Calculated properties

According to HSE06 + SOC, the GaAsSb (12.5% Sb)/AlAs interface, pseudomorphic on GaAs(001) has a conduction-band edge of AlAs above that of GaAs0.875Sb0.125 of 0.112 eV, a valence-band edge of GaAs0.875Sb0.125 above that of AlAs of 0.802 eV, a theoretical energy gap of GaAs0.875Sb0.125 of 1.06 eV and a theoretical energy gap of AlAs of 1.97 eV. According to r²SCAN+rVV10 with HSE06 band edges, a Ga2O3(01-12) [R-3c]/ZrO2(001) [P42/nmc] heterostructure has a valence-band edge of Ga2O3 above that of ZrO2 of 0.297 eV and a conduction-band edge of Ga2O3 above that of ZrO2 of -0.761 eV. When the interface of Ga2O3 with ZrO2 is measured, the valence band offset is 0.3 eV (ZrO2's edge is the higher, Ga2O3 is beta phase). When the interface of ZrO2 with Ga2O3 (β) is measured, the conduction band offset is 1.2 eV (in size, (-201) face, ZrO2 by ALD). According to r²SCAN+rVV10, an YP(100) [Fm-3m]/CdTe(100) [F-43m] junction has a shortest interatomic distance across the interface of 2.55 Å and an interfacial dipole shift of -0.659 eV. According to r²SCAN+rVV10 with HSE06 band edges, F-43m InP(110) on F-43m GaSb(110) has a valence-band edge of InP above that of GaSb of -1.06 eV and a conduction-band edge of InP above that of GaSb of -0.296 eV. According to r²SCAN+rVV10, a Cu(100) [Fm-3m]/Ba2ZrS4(001) [I4/mmm] junction (remark: this method failed a lab check: work of separation) has a separation work of 1.15 J m-2. At the r²SCAN+rVV10 level, a MgB4(100) [Pnma]/MoS2(0001) [R3m] junction shows a separation work of 0.561 J m-2, a shortest interatomic distance across the interface of 2.61 Å and an interfacial dipole shift of -0.864 eV. At the r²SCAN+rVV10 with HSE06 band edges level, an InGa3N4(010) [Cm] [wurtzite (11-20)]/AgCl(100) [Fm-3m] heterostructure shows a valence-band edge of InGa3N4 above that of AgCl of 0.344 eV and a conduction-band edge of InGa3N4 above that of AgCl of 0.173 eV. According to r²SCAN+rVV10, R-3 Ba2BiSbO6(11-20) on Pm-3m BaSnO3(110) has a separation work of 2.60 J m-2, a shortest interatomic distance across the interface of 2.02 Å and an interfacial dipole shift of -0.287 eV. At the HSE06 + SOC level, Al0.75Ga0.25As/Al0.25Ga0.75As on AlAs(001) shows a conduction-band edge of Al0.25Ga0.75As above that of Al0.75Ga0.25As of -0.0752 eV, a valence-band edge of Al0.75Ga0.25As above that of Al0.25Ga0.75As of -0.298 eV, a theoretical energy gap of Al0.75Ga0.25As of 1.97 eV and a theoretical energy gap of Al0.25Ga0.75As of 1.60 eV. At the r²SCAN+rVV10 level, P-3m1 ZrSe2(0001) on P-3m1 CaMg2Bi2(0001) shows a separation work of 0.622 J m-2, a shortest interatomic distance across the interface of 2.65 Å and an interfacial dipole shift of 1.60 eV. At the r²SCAN+rVV10 level, Pm-3m Ni3Ge(100) on Fm-3m K2SnCl6(100), fit 2 (remark: this method failed a lab check: work of separation) shows a separation work of 0.606 J m-2. According to r²SCAN+rVV10 with HSE06 band edges, Fm-3m Au(111) on Fm-3m Rb2Te(111) (remark: this method failed a lab check: a barrier's change between two metals on one substrate) has an electron barrier height of 1.00 eV and a hole barrier height of 1.52 eV. According to r²SCAN+rVV10, a Ge2Sb2Te5(0001) [P-3m1]/Bi2Te3(0001) [R-3m] junction has a separation work of 0.326 J m-2, a shortest interatomic distance across the interface of 3.82 Å and an interfacial dipole shift of 0.109 eV. At the r²SCAN+rVV10 level, a NbAu2(10-10) [P6/mmm]/RuAl(110) [Pm-3m] junction, coincidence cell 2 shows a separation work of 4.69 J m-2, a shortest interatomic distance across the interface of 2.44 Å and a Φ(NbAu2) − Φ(RuAl) of -0.802 eV. According to r²SCAN+rVV10, a Bi2OS2(001) [P4/nmm]/Cu2ZnSnS4(100) [I-4] junction has a separation work of 0.345 J m-2. At the HSE06 + SOC level, the AlGaN (50% Al)/GaN interface, pseudomorphic on GaN(10−10) (remark: this method failed a lab check: barrier for holes) shows a valence-band edge of Al0.5Ga0.5N above that of GaN of -0.253 eV. At the r²SCAN+rVV10 level, an Al(110) [Fm-3m]/MgAu(110) [Pm-3m] junction shows a separation work of 1.84 J m-2, a shortest interatomic distance across the interface of 2.58 Å and a Φ(Al) − Φ(MgAu) of 0.0501 eV. According to r²SCAN+rVV10, a RuO2(100) [P42/mnm]/SrTiO3(110) [Pm-3m] junction has a shortest interatomic distance across the interface of 1.92 Å and an interfacial dipole shift of 0.735 eV. At the r²SCAN+rVV10 level, a Cd(10-10) [P63/mmc]/YCuO2(10-10) [P63/mmc] junction, coincidence cell 2 (remark: this method failed a lab check: work of separation) shows a separation work of 0.688 J m-2. According to r²SCAN+rVV10 with HSE06 band edges, a SrTiO3(110) [Pm-3m]/Mg2Si(111) [Fm-3m] heterostructure has a valence-band edge of SrTiO3 above that of Mg2Si of -3.16 eV and a conduction-band edge of SrTiO3 above that of Mg2Si of -0.367 eV. According to r²SCAN+rVV10, a Re(10-10) [P63/mmc]/CuNbO3(021) [C2/m] junction has a shortest interatomic distance across the interface of 1.98 Å and an interfacial dipole shift of 0.0676 eV. According to r²SCAN+rVV10, a TmTl(110) [Pm-3m]/Cu(110) [Fm-3m] junction, coincidence cell 4 has a separation work of 3.02 J m-2, a shortest interatomic distance across the interface of 2.72 Å and a Φ(TmTl) − Φ(Cu) of -0.546 eV. According to r²SCAN+rVV10 with HSE06 band edges, W(110) in contact with ZnO(10−10) (wurtzite type) has an electron barrier height of -0.166 eV. Experimentally, W on ZnO has a Schottky barrier for electrons of 0.49 eV ((0001) face, UV ozone cleaned, air exposed; ideality factor 3.2, I-V). According to r²SCAN+rVV10 with HSE06 band edges, I41/a SrZnF4(001) on I4mm BaSrTi2O6(110) [perovskite (100)] has a valence-band edge of SrZnF4 above that of BaSrTi2O6 of -1.63 eV and a conduction-band edge of SrZnF4 above that of BaSrTi2O6 of 2.72 eV.